{"compound": "bilayer of BiTeCl (Cl-Bi-Te from the bottom) on BiTeCl (Te-Bi-Cl from the bottom) in AbC AbC stacking", "system": "sites lettered from the bottom, anions in capitals", "method": "HSE06 on r²SCAN+rVV10 geometries", "remark": "not checked against measurements", "valence band maximum with respect to the top-side vacuum level, at 0.20 of the Γ→K distance [eV]": -6.315, "proportion of the valence-band-edge state localised in layer 1 from the bottom [%]": 50, "proportion of the valence-band-edge state localised in layer 2 from the bottom [%]": 50, "EC(Γ) − E_vac,top [eV]": -3.947, "proportion of the conduction-band-edge state localised in layer 1 from the bottom [%]": 50, "proportion of the conduction-band-edge state localised in layer 2 from the bottom [%]": 50}
{"compound": "amorphous Ga-Zn oxide (Ga:Zn = 1:2)", "system": "O atom (bonded to 1 Ga and 3 Zn; 3.89 Å from the defect) at interstitial H (charge +1; as a hydroxyl; nearest metals Zn at 2.5 Å, Zn at 2.5 Å, Zn at 2.5 Å, Zn at 2.8 Å and Zn at 2.8 Å)", "method": "LAK on r²SCAN geometries", "remark": "such values missed their lab check; a learned potential made the glass", "electric quadrupole coupling constant C_Q of the O-17 nucleus [MHz]": 2.88}
{"compound": "rhombohedral Sb2Te3", "space_group": "R-3m", "system": "Ru on Sb's site, with the pure elements as reservoirs", "method": "hybrid DFT (HSE06)", "remark": "an unsure finite-size correction; a hybrid suits this metal reservoir poorly; not checked against measurements", "energy of formation for net charge -1 with the electron chemical potential at the VBM [eV]": -0.02}
{"compound": "MoSi2", "space_group": "I4/mmm", "system": "free-standing 1.19 nm thick (101) film, 12 atomic layers, both faces Si-terminated and cut 0.99 Å above the next Mo layer, with 7.4 N atoms/nm² adsorbed in an ordered layer on the top face, 300 K, current along [1-1-1]", "method": "PBEsol on rescaled r²SCAN geometries", "remark": "not checked against measurements; partly reconstructed from the ideal cut", "G_ball/W (ΔEF = -0.2 eV) [G₀/nm]": 5.28, "G_ball/W (ΔEF = -0.1 eV) [G₀/nm]": 4.81, "G_ball/W (ΔEF = +0.1 eV) [G₀/nm]": 4.25, "G_ball/W (ΔEF = +0.2 eV) [G₀/nm]": 3.43}
{"compound": "wurtzite aluminum nitride", "space_group": "P6₃mc, No. 186", "system": "Ge–O defect pair (Ge_Al–O_N), charge -1, spin 1/2, about C1 symmetry, nucleus: Al with 1 O at 1.84 Å and 3 N at 1.90 to 1.96 Å, 2.77 Å from the atom with the most spin", "method": "DD-PBE0 on HSE06 geometries", "remark": "this charge is never the stable one", "N↑ − N↓ in the atom's Voronoi cell [electrons]": 0.118}
{"compound": "amorphous Al₂O₃/amorphous In₃GaZn₂O₈ heterostructure", "system": "O atom (bonded to 3 Al at 1.77 to 1.88 Å; 2.4 Å from the defect's centre; 2.7 Å into the amorphous Al2O3 from the interface) at an O vacancy (charge +2; 3.3 Å into the amorphous Al2O3 from the interface) in a stack", "method": "HSE06 ΔSCF", "remark": "atoms' shifts narrowly missed their lab check; one small model of the interface; includes a wider rearrangement of the stack", "EB(O 1s, with defect) − EB(O 1s, same atom without defect) [eV]": 1.02}
{"compound": "wurtzite gallium(III) nitride", "system": "Mn–P defect pair (Mn_Ga–P_N), charge 0, spin 2, about C3v symmetry, nucleus: N with 3 Ga at 1.92 to 1.94 Å and 1 Mn at 1.99 Å, 1.99 Å from the atom with the most spin, mean of 3 alike", "method": "hybrid DFT (HSE06)", "¹⁴N HFC principal value Aii (lowest in magnitude) [MHz]": -0.43, "¹⁴N HFC principal value Aii (second largest in magnitude) [MHz]": 0.59, "largest-magnitude principal component of the nitrogen-14 hyperfine interaction [MHz]": 1.09, "core spin-polarisation contribution to the ¹⁴N Fermi contact term [MHz]": -0.19}
{"compound": "gas-phase dissociative electron attachment e⁻ + PdCp2 → PdCp⁻ (rearranged) + Cp", "method": "PBE0-D3(BJ)//ωB97X-D3(BJ)", "remark": "not checked against measurements; a ground state's spin is unsure", "thermodynamic energy threshold E_thr at 0 K [eV]": 1.20}
{"compound": "gaseous Ru(C6H6)", "system": "name: (benzene)ruthenium", "method": "binary-encounter-Bethe (BEB) theory on G0W0 levels//ωB97X-D3(BJ)", "remark": "not checked against measurements", "σ_ion (total, electron impact, 50 eV) [Å²]": 23.3, "σ_ion (total, electron impact, 70 eV) [Å²]": 24.0, "σ_ion (total, electron impact, 100 eV) [Å²]": 23.0, "σ_ion (total, electron impact, 200 eV) [Å²]": 18.0, "σ_ion (total, electron impact, 500 eV) [Å²]": 10.5, "σ_ion (total, electron impact, 1000 eV) [Å²]": 6.35}
{"compound": "amorphous phase of InGaZnO₄ (270 K/ps quench)", "system": "O atom (neighbours Ga at 1.82 Å (which has 4 O), Zn at 1.95 Å (4 O), In at 2.09 Å (3 O); 2.6 Å from the defect) at an O vacancy (charge 0; the missing O was bonded to 1 In and 3 Zn; nearest metals In at 1.4 Å, Zn at 1.7 Å, Zn at 2.1 Å, Zn at 2.4 Å and Ga at 3.7 Å), 1 eV broadening, energy scale calibrated to ZnO's measured peak", "method": "LAK with a full core hole on r²SCAN geometries", "remark": "not checked against measurements; a learned potential made the glass", "O K-edge XANES peak height (absolute cross section, peak 1 of 3) [Mb]": 1.03, "σ_abs at O K-edge peak 2 of 3 [Mb]": 0.42, "O K-edge XANES peak cross-section (peak 3 of 3) [Mb]": 0.45}
{"compound": "an O dangling bond (backed by two Hf) with added H near the interface of amorphous HfO2 on monolayer WS2", "system": "1.2 Å into the amorphous HfO2 from interface 1", "method": "r²SCAN+rVV10", "remark": "one site in one model; a lower structure may be missing; not checked against measurements", "H binding energy vs. the free atom, positive when bound, EF at the 1L-WS₂ VBM [eV]": 4.51, "passivation energy relative to a free H atom (positive for binding), mid-gap Fermi level of monolayer WS₂ [eV]": 3.66, "atomic H binding energy (positive if bound), EF at the CBM of single-layer WS₂ [eV]": 2.80}
{"compound": "gas-phase formation of Hf(OH)₄ and HF from Hf(OH)₃F and H₂O by protonolysis", "method": "transition-state theory with Eckart tunneling on ωB97M-V//ωB97X-D3(BJ)", "remark": "this method missed its lab check on rates", "log10 of the reaction efficiency k/k_coll at 100 °C in the high-pressure limit": -7.4, "log10 of the reaction efficiency k/k_coll at 200 °C in the high-pressure limit": -6.0, "log10 of the reaction efficiency k/k_coll at 300 °C in the high-pressure limit": -5.4, "log10 of the reaction efficiency k/k_coll at 400 °C in the high-pressure limit": -5.1}